{"compound": "Y-Hf-Al compound YHf2Al4", "space_group": "I4/mmm, no. 139", "system": "+0.8% (001) biaxial strain", "method": "DFT-LDA", "average DOS within approximately ±0.2 eV of the Fermi level [states/eV per atom]": 0.845}
{"compound": "hafnium titanium phosphide HfTi2P4", "space_group": "Immm, no. 71", "method": "r2SCAN meta-GGA", "average DOS within approximately ±0.2 eV of the Fermi level [states/eV per atom]": 0.421}
{"compound": "hafnium gallium nitride Hf2GaN", "space_group": "R-3m, no. 166", "system": "-1% uniaxial strain parallel to [11-20]", "method": "r2SCAN meta-GGA", "average DOS within approximately ±0.2 eV of the Fermi level [states/eV per atom]": 0.338, "Fermi velocity averaged over the Fermi surface [10⁵ m/s]": 5.621, "energy relative to the unstrained structure [meV per atom]": 1.265, "tension-positive uniaxial stress [GPa]": -2.524}
{"compound": "barium manganese silicide BaMn2Si2", "space_group": "I4/mmm, no. 139", "method": "HSE06 hybrid DFT", "remark": "doubtful: it relaxed to a cell whose proportions differ from the given one's by over 8%", "average DOS within approximately ±0.2 eV of the Fermi level [states/eV per atom]": 0.108, "largest on-site spin moment [μ_B]": 4.368}
{"compound": "Mn-Zn-Al compound Mn2Zn3Al3", "space_group": "Pmmm, no. 47", "method": "r2SCAN meta-GGA", "average DOS within approximately ±0.2 eV of the Fermi level [states/eV per atom]": 0.302, "spin polarization ratio near the Fermi energy [%]": -23.78, "largest on-site spin moment [μ_B]": 3.166}
{"compound": "NiBiNO", "space_group": "P4/nmm, no. 129", "system": "at 3 GPa", "method": "r2SCAN meta-GGA", "average DOS within approximately ±0.2 eV of the Fermi level [states/eV per atom]": 0.209}
{"compound": "silver selenide AgSe", "space_group": "I4/m, no. 87", "method": "TASK", "average DOS within approximately ±0.2 eV of the Fermi level [states/eV per atom]": 0.314}
{"compound": "Ta-Co-Al compound Ta4CoAl3", "space_group": "Cm, no. 8", "method": "HSE06 hybrid DFT", "average DOS within approximately ±0.2 eV of the Fermi level [states/eV per atom]": 0.291, "spin polarization ratio near the Fermi energy [%]": 6.89, "largest on-site spin moment [μ_B]": 2.256}
{"compound": "iron silicide Fe6Si", "space_group": "R-3m, no. 166", "system": "at 5 GPa", "method": "OFR2", "average DOS within approximately ±0.2 eV of the Fermi level [states/eV per atom]": 0.833, "spin polarization ratio near the Fermi energy [%]": 21.50, "largest on-site spin moment [μ_B]": 2.268}
{"compound": "Mn-Fe-Al compound MnFe2Al3", "space_group": "P4/mmm, no. 123", "method": "DFT (PBEsol)", "average DOS within approximately ±0.2 eV of the Fermi level [states/eV per atom]": 0.963, "spin polarization ratio near the Fermi energy [%]": -68.51, "Hill-averaged shear modulus G_H [GPa]": 100.3, "polycrystalline Young's modulus (Hill) [GPa]": 252.9, "second-order elastic constant C11 [GPa]": 257.8, "second-order elastic constant C12 [GPa]": 131.6}
{"compound": "ordered Sn0.5Si0.5Sb0.25P0.25As0.5", "space_group": "C2, no. 5", "method": "DFT (PBEsol)", "average DOS within approximately ±0.2 eV of the Fermi level [states/eV per atom]": 0.200}
{"compound": "Mn-Co compound Mn3Co4", "space_group": "I4/mmm, no. 139", "method": "r2SCAN meta-GGA", "average DOS within approximately ±0.2 eV of the Fermi level [states/eV per atom]": 0.733, "spin polarization ratio near the Fermi energy [%]": 40.99, "largest on-site spin moment [μ_B]": 3.359}